DFT results

H-terminated Si(110) (one H per surface Si atom), etch step (*Si)(*SiH)2SiH + CF2(g) → (*SiH)2SiH-CF2-*Si (CF2 inserting into the Si-Si back bond), simulation cell of 1.25 nm² by RPBE//r²SCAN+rVV10 (remark: r2SCAN+rVV10 missed its lab check on barriers) => E(TS) − E(adsorbed reactants) 1.94 eV, ΔE‡ measured from the separated reactants 2.03 eV, Ea,rev 2.31 eV, overall Ea (max. rise from any state to a later state) 2.03 eV
α-cristobalite SiO2(101) surface with 4.9 single silanols/nm², etch step (*O)3Si(SH) + H2O(g) → (*O)2Si(OH)(SH) + *OH (H2O breaking the Si-O back bond), simulation cell of 1.63 nm² by HSE06-D3(BJ)//r²SCAN+rVV10 (remark: r2SCAN+rVV10 missed its lab check on barriers) => E(TS) − E(adsorbed reactants) 1.84 eV, ΔE‡ measured from the separated reactants 1.29 eV, Ea,rev 0.36 eV